formula	system	theory	remark	result
InGaZnO4 in a low-density amorphous state at 4.75 g/cm³	O atom (bonded to 1 In, 1 Ga and 1 Zn; 2.80 Å from the defect) at interstitial H (charge -1; as H on metal; nearest metals Ga at 1.6 Å, In at 2.9 Å, Zn at 2.9 Å, In at 3.1 Å and Zn at 3.1 Å)	LAK on r²SCAN geometries	such values missed their lab check; a learned potential made the glass; the structure isn't a minimum in HSE06; usually not the lowest form at this charge; includes a lasting rearrangement of the glass	electric quadrupole coupling constant C_Q of the O-17 nucleus 4.90 MHz
OH-terminated amorphous SiO2 (4.1 OH nm⁻²)	O atom (in a molecule with no bond to the surface; bonded to C; accepting 2 H bonds from O) of intact adsorbed acetylacetone (enol), θ = 0.69 nm⁻²	HSE06 ΔSCF on r²SCAN+rVV10 geometries	not checked against measurements; one small patch, and a learned potential made the glass; the surface is metastable, as it has a lower form	O 1s core-level shift vs. C-bonded O in gaseous Hacac 0.40 eV
amorphous HfO2 surface with an OH density of 6.7 nm⁻²	MoCl5 adsorbed on a full inhibitor layer of ethanol (bound by EtOH + OH* → C2H5O* + H2O; 5.9 per nm²), 1.19 nm² periodic slab model	optB88-vdW//r²SCAN+rVV10	not checked against measurements; one patch of a glass that a learned potential made	non-dissociative adsorption energy (negative if bound) -0.91 eV